Simulation summary

InGa₂AlAs₄ (Pm) | GGA-PBEsol | calculated smallest direct gap: 0.457 eV
TiSiO4 (Cmmm) | GW (G0W0 from PBE) | calculated smallest direct gap: 2.790 eV
Sn₂ZrTiO₆ (Pmm2), +1% uniaxial strain along [001] | DFT-LDA | calculated smallest direct gap: 1.563 eV
SbB2N3 (Cmcm), at 4 GPa | DFT-LDA (remark: doubtful: the gap is so narrow that the bands may be crossed or inverted) | calculated smallest direct gap: 0.623 eV
HfZr₃O₈ (P4̄m2), +4.5% shear strain between [001] and [110] | r2SCAN+rVV10 | calculated smallest direct gap: 4.708 eV
LiAgIn₂Te₄ (I4̄) | GGA-PBEsol | calculated smallest direct gap: 0.814 eV
Sr₂HfPbO₆ (I4/m) | HSE06@PBE | calculated smallest direct gap: 3.784 eV
ScY₂AlN₄ (P4̄2m) | HSE03 | calculated smallest direct gap: 1.740 eV
GaAs | GW (G0W0 from PBE) | calculated smallest direct gap: 0.992 eV; vs observed: band gap = 1.4 eV (cubic, 298 K)
HfTiO₄ (P4̄m2), on the lattice of HfZrO4 | GW (G0W0 from PBE) | calculated smallest direct gap: 3.671 eV
CO2 (P3221), at 2.5 GPa | HSE06@PBE | calculated smallest direct gap: 8.840 eV
Ga₃Al₂BN₆ (Cm), at 2 GPa | GGA-PBEsol | calculated smallest direct gap: 3.029 eV